DFT results

Compound  Symmetry  Case  Functional  Result
In5Ga2Sb3As4  R3m  uniaxial [0001] strain of -2.4%  DFT-r2SCAN  lowest zone-center optical phonon frequency (negative if imaginary) 22.91 1/cm
TiCu5Sb  P4/mmm  -  DFT-r2SCAN  calculated density 7.747 g cm⁻³; mean distance to the closest neighbouring atom 2.620 Å; length of lattice vector a 3.684 Å; lattice constant c 7.699 Å; mean radius of the first coordination shell around the copper site 2.627 Å